Q: What does r2SCAN give for C$_3$Nb$_5$Ta (R3, no. 146)?
A: The formation energy is -0.6 eV/atom.

Task: estimate the r2SCAN result for Ge$_4$Si (C2/m, no. 12).
Answer: formation energy 0.0 eV/atom

Task: estimate the HSE06 result for Rb3YI6 (R-3).
Answer: formation energy -1.7 eV/atom

Task: estimate the r2SCAN result for Cs$_3$In$_2$LaS$_6$ (Cm, no. 8).
Answer: formation energy -1.4 eV/atom

Q: What does r2SCAN+SOC give for InIr$_3$Mg$_2$Ru$_3$Sn$_3$ (Imm2, no. 44)?
A: The formation energy is -0.3 eV/atom.

Task: estimate the r2SCAN+SOC result for Ge$_2$LaZn$_2$ (P$\bar{3}$m1, no. 164).
Answer: formation energy -0.5 eV/atom

Q: What does r2SCAN give for TaTi$_2$W$_3$ (Amm2, no. 38)?
A: The formation energy is 0.0 eV/atom.

Task: estimate the PET-OMat-S (machine-learned potential) result for InZr$_5$ (Cmmm, no. 65).
Answer: formation energy -0.1 eV/atom

Q: What does LAK give for B$_3$CHf$_4$ (P4/mmm, no. 123)?
A: The formation energy is -0.6 eV/atom.

Q: What does SevenNet-0 (machine-learned potential) give for AgGa$_2$SbTe$_2$ (I$\bar{4}$m2, no. 119)?
A: The formation energy is -0.2 eV/atom.

Q: What does HSE06 give for BiCl$_6$Fr (R$\bar{3}$, no. 148)?
A: The formation energy is -1.0 eV/atom.

Task: estimate the PET-OMAD-S (machine-learned potential) result for CLiNS (R3m, no. 160).
Answer: formation energy -0.3 eV/atom

Task: estimate the SG4 result for PbSn$_3$Te$_4$ (Pm$\bar{3}$m, no. 221).
Answer: formation energy -0.3 eV/atom

Task: estimate the PBEsol result for MgInAlO4 (R3m).
Answer: formation energy -2.5 eV/atom

Q: What does PET-OMat-S (machine-learned potential) give for Mg$_2$NSb (R$\bar{3}$m, no. 166)?
A: The formation energy is -0.6 eV/atom.

Q: What does rVV10 give for TaSn3Se8 (P2/m)?
A: The formation energy is -0.4 eV/atom.

Q: What does HSE06 give for AgNiP (P4/nmm, no. 129)?
A: The formation energy is -0.1 eV/atom.

Q: What does AM05 give for GePb$_6$Sn (P3m1, no. 156) (remark: doubtful: it includes the strain energy of another functional's geometry)?
A: The formation energy is 0.3 eV/atom.

Q: What does r2SCAN give for Ag$_2$LaMg$_2$ (I4/mmm, no. 139)?
A: The formation energy is -0.2 eV/atom.

Task: estimate the MACE-MPA-0 (machine-learned potential) result for LuAgOSe (P4/nmm).
Answer: formation energy -2.0 eV/atom

Task: estimate the LDA result for Cd$_3$HgS$_2$Te$_2$ (R3m, no. 160).
Answer: formation energy -0.4 eV/atom

Task: estimate the LDA result for AlPd$_2$Zn (P4/mmm, no. 123).
Answer: formation energy -0.8 eV/atom

Task: estimate the PET-MAD-S 1.6 (machine-learned potential) result for GaPd$_2$Pt (Fmmm, no. 69).
Answer: formation energy -0.5 eV/atom

Q: What does BEEF-vdW give for double perovskite La$_2$NaO$_6$Ta (remark: doubtful: it includes the strain energy of another functional's geometry)?
A: The formation energy is -3.2 eV/atom.